| Formula | Method | Shortest bond from adsorbate C to surface Ir [Å] | Shortest bond from adsorbate H to surface Ir [Å] | Longest C-C bond length within the adsorbate [Å] | C-H bond length within the adsorbate [Å] |
|---|---|---|---|---|---|
| cyclo[CCH$_2$CH$_2$CCHCH$_2$CHCH](ads) on Ir(100) | rev-vdW-DF2 | 2.04 | 1.87 | 1.55 | 1.19 |